DFT results

At the HSE level, SnGe4C (I-4m2) (remark: doubtful: it includes the strain energy of another functional's geometry) shows an energy of formation of 0.55 eV per atom.
According to optB88-vdW, MgPbHg$_2$S$_4$ (Cm) (remark: doubtful: it includes the strain energy of another functional's geometry) has an energy of formation of -0.59 eV per atom.